Calculated properties

Cd2ZnTe3 (#9), Al at the Zn position, defect formation energy minimized over growth conditions; r2SCAN+rVV10 with HSE06 band edges; energy of formation for net charge +1 with the electron chemical potential at the VBM -0.95 eV; energy of formation for net charge 0 with the electron chemical potential at the VBM 0.80 eV; energy of formation for net charge -1 with the electron chemical potential at the VBM 3.30 eV
ZnO, Sn–F defect pair (Sn_{Zn}–F_{O}); DFT-r2SCAN; binding energy of the complex for F_{O}[1+] + Sn_{Zn}[2+] → (F_{O}–Sn_{Zn})[3+] (> 0 is attractive) -1.17 eV